First-principles data

* SrCu2O3 (Cmmm), +2.4% shear strain between [001] and [010]: SevenNet-l3i5 (machine-learned potential) strain energy 0.436 meV atom⁻¹, shear component of the stress tensor 0.427 GPa
* Ba6SiGeO2 (I-42m), +3% uniaxial strain along [110], other dimensions held: PBEsol strain energy 5.109 meV atom⁻¹, axial stress under uniaxial loading (tensile positive) 1.903 GPa
* RbBrCl2 (R-3m), -1% biaxial strain in the (0001) plane: r2SCAN strain energy 0.942 meV atom⁻¹, mean biaxial stress (tension positive) -0.356 GPa
* C2N4O4S3 (C2/c), -2% biaxial strain in the (001) plane: rVV10 strain energy 1.265 meV atom⁻¹, mean biaxial stress (tension positive) -0.725 GPa
* C4H5NO4Se (P-1), +1.6% uniaxial strain along [010]: HSE06+D3(BJ) (remark: doubtful: a label or description may not fit the structure that was computed) strain energy -0.025 meV atom⁻¹, axial stress under uniaxial loading (tensile positive) 0.067 GPa
* TaMo15 (Pm-3m), +0.5% biaxial strain in the (001) plane: SevenNet-0 (machine-learned potential) strain energy 0.554 meV atom⁻¹, mean biaxial stress (tension positive) 1.073 GPa
* Ca2NiN2 (I4/mmm), +2.4% shear strain between [001] and [110]: PET-OMat-S (machine-learned potential) strain energy 0.860 meV atom⁻¹, shear component of the stress tensor 0.714 GPa
* BaBi2Al2O7 (R32), -2% uniaxial strain along [0001]: PBEsol strain energy 1.811 meV atom⁻¹, axial stress under uniaxial loading (tensile positive) -1.442 GPa